Simulation summary

r²SCAN gives Ni3Pt (Imm2) a Vzz at the Pt nucleus of -7.72 ×10²¹ V/m² and an electric field gradient asymmetry η at the platinum nucleus of 0.49.
r²SCAN gives Y3Sc2Ga3O12 (Ia-3d) (at 600 K) a percentage contribution of tunneling to thermal conductivity of 33.
r²SCAN predicts that Ru2Pt (P-3m1) has a Vzz at the Pt nucleus of 5.52 ×10²¹ V/m² and an electric field gradient asymmetry η at the platinum nucleus of 0.00.
r²SCAN predicts that SrAuGa4 (Cmcm) has an unsigned quadrupole coupling constant (QCC) of Au of 42.0 MHz and a highest-frequency Au NQR line of 21.1 MHz.
r2SCAN shifted to the HSE06 gap predicts that RbHg(OCN)3 (Pnma) has a photon energy at which the direct absorption coefficient reaches 10 μm⁻¹ of 5.25 eV.
r2SCAN with spin–orbit coupling gives p-type carriers in berlinite (aluminum phosphate) (remark: The holes are so heavy that they may hop rather than move in bands, which the calculation assumes) a maximum PF/τ at 300 K of 14 ×10¹⁰ W/(m K² s), a maximum PF/τ at 600 K of 16 ×10¹⁰ W/(m K² s) and a maximum PF/τ at 900 K of 16 ×10¹⁰ W/(m K² s).
r2SCAN with spin–orbit coupling gives mobile electrons in CsHSeO4 (cesium hydrogen selenate) (P21/c) a thermopower S with 1e+21 carriers/cm³ at 900 K of -48 μV K⁻¹.
r2SCAN with spin–orbit coupling predicts that InAl4Sb5 (Imm2) has a thermopower S (undoped, a direction, 600 K) of 68 μV K⁻¹.